Computed values

Compound & Theory & Remark & Result \\
\hline
one Rh atom on free-standing monolayer 1H-TaS2 with one S vacancy in the upper face & r2SCAN+rVV10 on rev-vdW-DF2 geometries & not checked against measurements; noisy, as this method makes the sheet falsely magnetic & through-layer migration barrier for an atom landing on the upper face, relative to its landing site 2.21 eV; crossing barrier from the lower face to the upper face, with the landed adatom as initial state 2.33 eV \\
single Cr adatom on free-standing pristine monolayer h-BN under 4% biaxial tensile strain & RPBE on r2SCAN+rVV10 geometries & not checked against measurements; assumes that the spin changes freely & penetration barrier through the sheet from the landing site 4.77 eV \\
one Na atom on free-standing pristine monolayer 1H-MoS2, at 4% biaxial tension & HSE06+rVV10 on r2SCAN+rVV10 geometries & not checked against measurements & penetration barrier through the sheet from the landing site 5.15 eV \\
single K atom on freestanding 1H-MoSe2 monolayer with two adjacent Se column vacancies (four Se atoms missing) & rev-vdW-DF2 on r2SCAN+rVV10 geometries & not checked against measurements & penetration barrier through the sheet from the landing site 1.71 eV \\
Ru adatom on a free-standing h-BN monolayer with a 21.8° 5-7 grain boundary with B-B bonds & rev-vdW-DF2 on r2SCAN+rVV10 geometries & not checked against measurements; assumes that the spin changes freely & through-layer migration barrier for an atom landing on the upper face, relative to its landing site 2.16 eV; crossing barrier from the lower face to the upper face, with the landed adatom as initial state 1.71 eV \\
Co/1T-ZrS2 monolayer with one upper-face S monovacancy (one Co atom, no substrate) & HSE06+rVV10 on r2SCAN+rVV10 geometries & not checked against measurements; assumes that the spin changes freely & through-layer migration barrier for an atom landing on the upper face, relative to its landing site 1.51 eV; crossing barrier from the lower face to the upper face, with the landed adatom as initial state 1.79 eV \\
Pd adatom on a free-standing 1T-PtS2 monolayer with a nearest-neighbour S divacancy across the layer, one vacancy in the top and one in the bottom face & r2SCAN+rVV10 & not checked against measurements; the empty opening is metastable & penetration barrier through the sheet from the landing site 2.33 eV \\
Mo (single atom) / pristine free-standing graphene & HSE06+rVV10 on r2SCAN+rVV10 geometries & not checked against measurements; assumes that the spin changes freely & penetration barrier through the sheet from the landing site 7.73 eV \\